DFT results

At the DFT-PBEsol level, the (101) surface of Ca9In4 in I4/m (14.7 Å film) shows a WF of 2.68 eV.
According to DFT (LDA), the VAl₁₂ (001) surface in Im-3 (11.3-Å-thick slab) has a WF of 4.25 eV.